AuPdRhZr (space group Pmmm)
functional: RPA@r2SCAN
ΔHf: -0.74 eV per atom

GaLiO4Zn2 (space group I-42m)
functional: SevenNet-l3i5 (machine-learned potential)
ΔHf: -1.73 eV per atom